Computed values

Formula  Space group  Case  Method  E_m (3D, own sublattice only) [eV]
InAlP2  P-4m2  Al migration by the vacancy mechanism, charge: 3, path: the easiest that leads in all three directions  r²SCAN on a learned potential's paths  3.35
CuHg2GaSe4  I-4  Cu diffusion via vacancies, path: the easiest that leads in all three directions  r²SCAN+rVV10 on a learned potential's paths  1.26